Computed values

At the hybrid DFT (HSE06) level, an Au_Cu center (site 4 of 4) in Cu11Al [No. 189] (1 in 33) shows a ΔE_sub of -0.2 eV.

According to PET-OMAD-S+D3(BJ) (machine-learned potential), Zn5In2TeSe7 [No. 8] has a bulk modulus of 52 GPa.

According to HSEsol, MnCuGa [No. 187] has a net magnetization of 1.3 μB per atom.

According to MACE-MPA-0 (machine-learned potential), Fe2Al [No. 164] has an elastic stiffness constant C44 of 74.78 GPa, an isotropic Poisson ratio (VRH) of 0.314, a speed of sound (longitudinal, polycrystalline) of 6.718 km s⁻¹, a transverse sound velocity vt of the polycrystalline aggregate of 3.498 km s⁻¹ and a ΘD (elastic) of 503.3 K.

According to MACE-MPA-0 (machine-learned potential), Nb4Ru5Zn [No. 123] has an elastic stiffness constant C11 of 216.7 GPa, an elastic stiffness constant C12 of 222.2 GPa, an elastic stiffness constant C13 of 171.9 GPa, an elastic stiffness constant C33 of 270.2 GPa and an elastic stiffness constant C44 of 61.29 GPa.

At the DFT (r2SCAN) level, CdZnPb2As4 [No. 82] shows an enthalpy of formation of -0.1 eV/atom.

At the r²SCAN+rVV10 level, VSn2Se6 [No. 162] (remark: doubtful: the cells may differ in a second way, such as a distortion that only some of them made, so their differences needn't come from the stated change) shows a near-Fermi-level density of states (DOS, window half-width ≈ 0.2 eV) of 0.390 states/eV per atom.

According to DFT (LDA), InGaF6(11-20) surface [No. 148] (12.9 Å film) has a valence band maximum below the vacuum level of 10.0 eV.

At the r²SCAN0 level, a S_O center (site 1 of 4) in Mg7ZnO8 [No. 47] (1 in 16) shows a theoretical largest energy gap near the Fermi level of 6.086 eV and a theoretical occupied-unoccupied gap of 6.086 eV.

At the r²SCAN+rVV10+SOC level, a Ta_W center in WMoNi2 [No. 123] (1 in 8) shows a near-Fermi-level density of states (DOS, window half-width ≈ 0.4 eV) of 0.881 states/eV per atom.

According to HSE03, a V_Ba^0 center in Ba2SrInO [No. 123] (40-atom cell) has a near-Fermi-level density of states (DOS, window half-width ≈ 0.4 eV) of 0.587 states/eV per atom.

At the HSE06+D3(BJ) level, a Zn_In center in InGa5S6 [No. 156] (1 in 4) (remark: doubtful) shows a net μ_spin per cell of 1 Bohr magnetons.